Calculated properties

Task: estimate the r²SCAN+rVV10 result for a free-standing (011) slab of polar orthorhombic (Pca21) ZrO$_{2}$ with 8 cation layers (c as the polar axis, uptake of 1 HCl per surface in a 38 Å² cell) (remark: not checked against measurements; it may have no barrier to the lower form; only metastable).
Answer: out-of-plane distance between metal-ion layers 7 and 8, numbered from the positively poled face 1.588 Å

Task: estimate the r²SCAN+rVV10 result for a free-standing (011) slab of polar orthorhombic (Pca21) HfO$_{2}$ with 8 cation layers (P ∥ c, F⁻(ads) on the P+ face and substitutional F_O on the P− face, 2 of each per 37 Å² cell) (remark: not checked against measurements; it may have no barrier to the lower form; only metastable).
Answer: out-of-plane distance between metal-ion layers 7 and 8, numbered from the positively poled face 1.713 Å

Q: What does r²SCAN+rVV10 give for a free-standing (111) slab of polar orthorhombic (Pca21) Hf$_{0.5}$Zr$_{0.5}$O$_{2}$ with 8 cation layers (polar axis along c, alternating Hf and Zr planes, clean surfaces) (remark: not checked against measurements)?
A: The out-of-plane distance between metal-ion layers 7 and 8, numbered from the positively poled face is 2.951 Å.